With DD-PBE0 on HSE06 geometries, we obtain for a Pt-on-Ga substitution in GaAs (gallium arsenide) (charge -2, spin 1/2, about Cs symmetry, nucleus: As with 4 Ga at 2.45 to 2.48 Å, 6.26 Å from the atom with the most spin, mean of 2 alike) (remark: the isotropic part lacks core polarization) an isotropic hyperfine coupling to arsenic-75 of 48.1 MHz and a b(⁷⁵As) (anisotropic hf term, A∥ = a + 2b) of 8.94 MHz.